According to HSE12s, Zn3Pt (Pmm2) has a calculated E_g of 0.00 eV. According to MACE-MPA-0 (machine-learned potential), ScNi4In (Cmmm) has a lowest ω_opt(Γ) (< 0 if imaginary) of -42.88 cm⁻¹. According to r²SCAN, GaIrTiSr (F-43m) (remark: without LO-TO splitting) has a highest-frequency Γ mode without LO–TO splitting of 217 cm⁻¹. According to DD-r2SCANH, ScGaO3 (C2/m) has a calculated minimum direct band gap of 5.065 eV. At the r²SCAN level, Al2CuAsSe2 (I-4m2) (remark: without LO-TO splitting) shows a highest-frequency Γ mode without LO–TO splitting of 406 cm⁻¹. At the PBEsol level, MgSrSe4 (I222) shows a lowest ω_opt(Γ) (< 0 if imaginary) of 59.48 cm⁻¹, an average high-frequency dielectric constant of 8.605 and an orientationally averaged refractive index in the long-wavelength limit of 2.933. At the HSE06 level, GaAsSSe3 (P1) shows a calculated minimum direct band gap of 2.425 eV. At the r²SCAN level, CuHfSi2 (P4/nmm) (+2.4% biaxial strain in the (001) plane, other dimensions held) shows a lowest ω_opt(Γ) (< 0 if imaginary) of 100.6 cm⁻¹. At the PET-OMAD-S (machine-learned potential) level, Zn2CuBa (R-3m) shows a C44 of 8.32 GPa and a ν_H of 0.327. At the PET-OMat-S (machine-learned potential) level, Al2Cu3La (P6/mmm) shows a formation enthalpy of -0.31 eV/atom. According to SevenNet-l3i5 (machine-learned potential), Sc2Bi3Sb3S12 (R3) has a cell volume per atom of 26.7 Å3/atom. Experiment gives YNbO4 (C2/c) a band gap of 4.1 eV. According to WC, tetragonal yttrium orthoniobate (I41/a) has a calculated E_g of 3.66 eV. At the PET-MAD-S 1.6+D3(BJ) (machine-learned potential) level, HgCd2Mg2SeTe4 (Cm) shows a lowest ω_opt(Γ) (< 0 if imaginary) of 17.46 cm⁻¹. According to optB88-vdW, In3P2As (P-3m1) (-0.5% uniaxial strain along [0001]) has a cell volume per atom of 22.2 Å3/atom. According to PBEsol, Al2Se5 (I4/m) (+1% biaxial strain in the (001) plane) has a static dielectric constant ε_0 of 19.6. According to r²SCAN, CaO2 (calcium dioxide) (Pna21) has a κ_l,avg (300 K) of 7.938 W/(m K) and a Tr(κ_L)/3 at room temperature with zero isotopic mass variance of 8.003 W/(m K). At the GW (G0W0@r2SCAN) level, Cu2SiTe3 (Cmc21) shows a calculated E_g of 0.65 eV. According to SevenNet-l3i5 (machine-learned potential), NiCo4Sc5 (P4/mmm) has a lowest ω_opt(Γ) (< 0 if imaginary) of 46.29 cm⁻¹. According to TM, φ-In2Ag (I4/mcm) (-4.5% biaxial strain in the (110) plane, other dimensions held) has a N(E) within ~0.2 eV of E_F of 0.355 states/eV per atom, a strain energy E_s of 46.30 meV/atom and an avg. in-plane stress (+ = tension) of -8.859 GPa. At the PET-OMat-S (machine-learned potential) level, GaBP2 (P-4m2) shows a C44 of 91.39 GPa, a ν_H of 0.222, a hardness (Vickers, empirical estimate) of 11.37 GPa, a v_L (polycrystal) of 7.527 km s⁻¹, a transverse wave speed c_T in a polycrystalline solid of 4.502 km s⁻¹ and a θ_D from elastic constants of 589.6 K. At the HISS+SOC level, LaPtCu4 (P-6m2) shows a cell volume per atom of 16.6 Å3/atom. At the PBEsol level, ordered Si0.5Ge0.5 (Imm2) (-1.6% biaxial strain in the (001) plane) shows a strain energy E_s of 5.432 meV/atom and an avg. in-plane stress (+ = tension) of -2.456 GPa. According to r²SCAN, ZnMgK2F6 (Fm-3m) has a formation enthalpy of -3.20 eV/atom. According to MS1, WTiBaO6 (P312) has a cell volume per atom of 15.1 Å3/atom.